Calculated properties

Q: What does DFT-HSE06 give for TiMoAl2 (space group Imm2)?
A: The calculated VBM–CBM gap is 0.00 eV.